Calculated properties

We ran r2SCAN+rVV10 on TlGeS in P-3m1 and found that its calculated bandgap energy is 0.25 eV.